First-principles data

We ran r2SCAN on RhPtCu4 [P4/mmm] and found that its formation energy from the elements is -0.03 eV per atom.